Computed values

Br substituting for P in La4GePTe2 [P2/m] (1 in 4) was studied in r²SCAN, where its energy of substitution equals 0.2 eV. The point defect Zn(Al) in Zr3CuAl3Si2 [P31m] (1 in 9) was studied in HSE, where its energy of substitution equals 0.4 eV. Within r²SCAN, the point defect O(C) in HfZrC [P3m1] (1 in 9) is found to have an energy of substitution of -3.4 eV. The point defect Zr(Nb) (site 1 of 2) in CoNb3S6 [P6322] (1 in 12) was studied in r²SCAN (remark: doubtful: a missing or small moment may come from starting with too little spin, or none), where its energy of substitution equals -0.8 eV. The point defect Zn(Ag) in AgCuCdGeSe4 [I-4] (1 in 4) was studied in SevenNet-0 (machine-learned potential), where its energy of substitution equals -0.8 eV. Within HSE, Ru substituting for Ir in La5Ir2O12 [C2/m] (1 in 4) (remark: doubtful: the cell isn't fully relaxed) is found to have an energy of substitution of -2.8 eV. The point defect In(Mg) in MgZrCo4 [F-43m] (1 in 4) was studied in r2SCAN+rVV10 (remark: doubtful: it includes the strain energy of another functional's geometry), where its energy of substitution equals -0.3 eV. Fe substituting for Pd in MoSi2-type Ti2Pd [I4/mmm] (1 in 9) was studied in GGA-PBEsol (remark: doubtful), where its energy of substitution equals 0.9 eV. Within r²SCAN, the point defect Bi(Se) (site 1 of 4) in HfSeTe [P3m1] (1 in 16) (remark: doubtful: it includes the strain energy of another functional's geometry) is found to have an energy of substitution of 3.0 eV. Within BEEF-vdW, the point defect Sc(Mo) (site 2 of 4) in Mo4SSeTe6 [P1] (1 in 16) (remark: doubtful: it includes the strain energy of another functional's geometry) is found to have an energy of substitution of -1.4 eV. Within MS-B86bl, the point defect Au(Zn) (site 3 of 3) in Ca2PdZn4Si3 [P-4m2] (1 in 12) (remark: doubtful: it includes the strain energy of another functional's geometry) is found to have an energy of substitution of -0.5 eV. Within optB88-vdW, the point defect Zr(Hf) in HfCuAl2 [P4/mmm] (1 in 8) (remark: doubtful: it includes the strain energy of another functional's geometry) is found to have an energy of substitution of -0.2 eV. The point defect Mg(V) in Na3VF6 [P21/c] (1 in 4) was studied in r2SCAN+D3(BJ), where its energy of substitution equals -0.6 eV. The point defect Sb(Sn) in Ti5Ga2Sn [Fmmm] (1 in 4) was studied in PET-OMat-S (machine-learned potential), where its energy of substitution equals -0.5 eV. The point defect Fe(Nb) in NbMoSe2Te2 [P-6m2] (1 in 4) was studied in r²SCAN (remark: doubtful: it includes the strain energy of another functional's geometry), where its energy of substitution equals 2.6 eV. Within mBEEF, the point defect Bi(Ge) (next to 3 Se and 3 Te) in Sn2Ge2SeTe3 [R3m] (1 in 8) (remark: doubtful: it includes the strain energy of another functional's geometry) is found to have an energy of substitution of 0.3 eV. Within GGA-PBEsol, the point defect Pt(Ga) in Ti2GaC MAX phase [P63/mmc] (1 in 8) is found to have an energy of substitution of 0.3 eV. Ta substituting for Zn in ZnTe [F-43m] (1 in 16) was studied in GGA-PBEsol (remark: doubtful: the cell isn't fully relaxed), where its energy of substitution equals 3.7 eV. The point defect Sb(Mo) in TaWMoN3 [P3] (1 in 6) was studied in PET-OMat-S (machine-learned potential), where its energy of substitution equals 3.9 eV. The point defect Au(K) in KLaO2 [P63/mmc] (1 in 8) was studied in r2SCAN+D3(BJ)-ATM, where its energy of substitution equals 2.9 eV. The point defect Na(Ca) in Ca2RuZn3 [R-3m] (1 in 8) was studied in PET-OMAD-S (machine-learned potential), where its energy of substitution equals 0.8 eV. Within HSE, Mg substituting for Ni in Ni3N [P6322] (1 in 18) (remark: doubtful: it includes the strain energy of another functional's geometry) is found to have an energy of substitution of -0.9 eV. The point defect Bi(As) (site 3 of 3) in Ga7P2As5 [I-4m2] (1 in 10) was studied in r2SCAN+D3(BJ)-ATM, where its energy of substitution equals 1.4 eV. Within r²SCAN, the point defect Mn(Mo) (site 2 of 3) in TiNbMo6 [P4/mmm] (1 in 24) is found to have an energy of substitution of 1.1 eV. Within r²SCAN, the point defect Ni(Ge) in ilmenite-type ZnGeO3 [R-3] (1 in 8) is found to have an energy of substitution of 2.8 eV. The point defect Hf(Zr) in ZrNbV4 [F-43m] (1 in 4) was studied in mBEEF (remark: doubtful: the pseudopotential, basis or grid may have caused an error), where its energy of substitution equals -0.2 eV. The point defect Ag(Mg) in MgScCo4B4 [P4/mmm] (1 in 4) was studied in MS-B86bl (remark: doubtful: it includes the strain energy of another functional's geometry), where its energy of substitution equals 1.2 eV. Within MACE-MPA-0 (machine-learned potential), the point defect La(Y) (site 1 of 2) in YPtAs [P63/mmc] (1 in 12) is found to have an energy of substitution of -0.3 eV. Within GGA-PBEsol, the point defect Sn(Ga) (site 3 of 3) in Mg2AgGa8 [Cmmm] (1 in 24) is found to have an energy of substitution of 0.1 eV. Vanadium replacing Nb in LiNbTe2 [P63/mmc] (1 in 8) was studied in r2SCAN+D3(BJ)-ATM, where its energy of substitution equals 0.8 eV. Within HSE, the point defect As(Au) in B11 TiAu (1 in 16) is found to have an energy of substitution of -0.1 eV. Within HSE, the point defect W(Bi) in Cu2InBi2Se2O4 [I4/mmm] (1 in 8) (remark: doubtful: it includes the strain energy of another functional's geometry) is found to have an energy of substitution of -1.2 eV.